Al4Ni3Pt in #123 by DFT-LDA -> total DOS at the Fermi energy 0.399 states/eV per atom
ordered In0.5Sc0.5N in #156, pressurized to 9 GPa by DFT (PBEsol) -> volume per atom 13.2 Å³/atom